When YSc4N5 [I4/m] is calculated with r2SCAN+D3(BJ)-ATM, the volume is 12.0 Å³/atom.
When a free-standing 2D crystal of SrBiSe2F is calculated with HSE06@PBE, the ionization potential is 5.32 eV.
When MnCuTi2O6 [R3] is calculated with DFT-PBEsol, the density of states within about 0.2 eV of the Fermi level is 0.304 states/eV per atom, the spin polarisation near the Fermi level is 95.34 % and the largest spin moment on one atom is 3.423 μB.
When In5NAs4 [I-4m2] is calculated with GFN1-xTB (tight binding), the lowest optical phonon at the zone centre (negative if imaginary) is -25.78 cm⁻¹.
We ran DFT-PBE on ordered Ge0.25Si0.75O2 [Immm] (shear strain of +4.5% between the [010] and [001] directions) and found that its hole mass (harmonic mean over directions) is 1.408 m_e, its energy relative to the unstrained cell is 4.947 meV/atom and its shear stress is 4.166 GPa.
We ran r2SCAN+rVV10 on ZrSe2 [I4_1/amd] (remark: doubtful: it includes the strain energy of another functional's geometry) and found that its formation energy is -1.42 eV/atom.
We ran PET-MAD-S 1.6 (machine-learned potential) on ordered Zr0.75Hf0.25O2 [Pmm2] (under uniaxial strain of +3% in the [001] direction) and found that its volume is 11.5 Å³/atom.
When YAu2 [I4/mmm] is calculated with DFT-PBEsol, the density of states within about 0.2 eV of the Fermi level is 0.356 states/eV per atom, the mean Fermi velocity is 6.644 10⁵ m/s, the Drude plasma energy (mean over directions) is 4.882 eV, the Drude plasma energy (in the basal plane) is 4.851 eV, the Drude plasma energy (along c) is 4.945 eV and the resistivity times mean free path, ρλ (mean over directions) is 15.42 10⁻¹⁶ Ω m².
We ran DFT (LDA) on Pd and found that its bulk modulus is 232 GPa. Experimentally, it has a bulk modulus of 181 GPa (fcc, 298 K).
When Li2TiWO6 [R3] (ε = +2.4% along [0001], all other strain components zero) is calculated with DFT-PBE, the energy relative to the unstrained cell is 3.602 meV/atom and the uniaxial stress, positive in tension is 4.923 GPa.
We ran PBE0@PBE on ordered MoSSe0.25Te0.75 [Pm] and found that its calculated smallest direct gap is 2.275 eV.
When Hg2PBr [R-3m] is calculated with DFT (LDA), the density of states within about 0.2 eV of the Fermi level is 0.347 states/eV per atom and the mean Fermi velocity is 6.082 10⁵ m/s.